NiPt₃Ge [#62] by DFT (r2SCAN) → volume 14 Å3/atom